When Bi at the Pb position (Bi<sub>Pb</sub>) (site 1 of 2) in Pb<sub>4</sub>SnTe<sub>5</sub> (space group #12) (substitution level 1/12) is calculated with DFT (r2SCAN), the lattice parameter along the a axis is 7.939 angstrom, the b lattice parameter is 4.558 angstrom, the lattice parameter c is 19.12 angstrom, the mean dopant-site bond length (CN = 6) is 3.207 angstrom and the change in cell volume per atom is -0.275 %.
We ran DFT (PBEsol) on MnSe (space group C2/m) (under +2% of biaxial strain in the (11-20) plane) and found that its lattice parameter along the a axis is 6.596 angstrom, its b lattice parameter is 3.694 angstrom and its lattice parameter c is 3.813 angstrom.
We ran DFT (r2SCAN) on As at the Te position (As<sub>Te</sub>) (next to 1 Cd and 3 Hg) in CdHg<sub>2</sub>Te<sub>3</sub> (space group #156) (substitution level 1/12) and found that its lattice parameter along the a axis is 4.622 angstrom, its lattice parameter c is 11.25 angstrom, its mean dopant-site bond length (CN = 4) is 2.587 angstrom and its change in cell volume per atom is -2.310 %.
We ran DFT (PBE) on C15 NbCr2 (space group Fd-3m) and found that its lattice parameter along the a axis is 6.939 angstrom. In the lab, it shows a = 6.99 Å (MgCu2 type).
We ran DFT (PBEsol) on LuYNi2In (space group Amm2) and found that its lattice parameter along the a axis is 3.582 angstrom, its b lattice parameter is 3.824 angstrom, its lattice parameter c is 13.97 angstrom, its theoretical density is 8.610 g/cc, its average nearest-neighbor distance ⟨d<sub>NN</sub>⟩ is 2.599 angstrom and its shortest interatomic contact is 2.388 angstrom.
When Ga at the Sn position (Ga<sub>Sn</sub>) (site 2 of 3) in Sn<sub>3</sub>Si<sub>7</sub> (space group #160) (substitution level 1/12) is calculated with DFT (PBEsol), the lattice parameter along the a axis is 4.046 angstrom, the lattice parameter c is 50.13 angstrom, the mean dopant-site bond length (CN = 4) is 2.396 angstrom and the change in cell volume per atom is -1.348 %.
When Bi<sub>5</sub>Sb<sub>3</sub> (space group #160) is calculated with DFT (r2SCAN), the lattice parameter along the a axis is 8.943 angstrom and the lattice parameter c is 12.12 angstrom.
When AgSe (space group #216) is calculated with DFT (PBEsol), the lattice parameter along the a axis is 5.841 angstrom, the theoretical density is 6.226 g/cc, the average nearest-neighbor distance ⟨d<sub>NN</sub>⟩ is 2.529 angstrom and the shortest interatomic contact is 2.529 angstrom.